Calculations on an O atom (neighbours In at 2.07 Å (which has 4 O), In at 2.16 Å (5 O), In at 2.18 Å (6 O); 3.63 Å from the defect) at an O vacancy holding two H (charge 0; as two H on metals; the missing O was bonded to 2 Ga and 2 Zn; nearest metals Ga at 1.8 Å, Zn at 2.1 Å, Ga at 2.7 Å, Zn at 2.7 Å and Zn at 3.6 Å) in low-density a-InGaZnO4 model with ρ = 5.24 g·cm⁻³ with LAK ΔSCF on r2SCAN geometries (remark: not checked against measurements; a learned potential made the glass; includes a lasting rearrangement of the glass) yield an O 1s BE shift vs. mean O BE of the defect-free film of -0.90 eV.